DFT results

Crystal	Space group	System	Theory	Remark	Result
C	Fd3̄m	(Al_C–B_C) defect complex, lowest formation energy configuration for each q	HSE06 hybrid DFT	a charge isn't stable at this strain	change in defect formation energy at +2% biaxial strain in the (001) plane, most favorable orientation, charge state +1, Fermi level at the VBM -947 meV; formation enthalpy change of the defect in charge state +1 with uniaxial loading along [110] to -1% strain, preferred orientation, Fermi energy at the valence-band edge 257 meV; formation enthalpy change of the defect in charge state +1 with uniaxial loading along [110] to +1% strain, preferred orientation, Fermi energy at the valence-band edge -293 meV
zinc blende GaAs	F4̄3m	point defect Oᵢ, lowest formation energy configuration for each q	HSE06 hybrid DFT	it may have changed its form	change in defect formation energy at +2% biaxial strain in the (001) plane, most favorable orientation, charge state 0 -160 meV; strain-induced shift in formation energy for the lowest-energy defect orientation, uniaxial stress along [110], +1% strain, q = 0 -74 meV